glassy Hf<sub>33.33</sub>O<sub>66.67</sub> (at.%), calcium at an interstitial site, mean over sites | HSE06 (remark: this method failed its lab check; a learned potential made the glass; the carrier often lies away from the defect) | transition level above valence band (+2/+1): 4.48 eV | transition level below conduction band (+2/+1): 1.13 eV | transition level above valence band (+1/0): 4.58 eV | transition level below conduction band (+1/0): 1.04 eV | transition level above valence band (+2/0): 4.53 eV | transition level below conduction band (+2/0): 1.09 eV
amorphous Nb2O5, Ge on Nb's site, mean over sites | HSE06 (remark: this method failed its lab check; a learned potential made the glass; the carrier often lies away from the defect) | transition level above valence band (-1/-2): 3.95 eV | transition level below conduction band (-1/-2): 0.37 eV | transition level above valence band (-2/-3): 3.80 eV | transition level below conduction band (-2/-3): 0.51 eV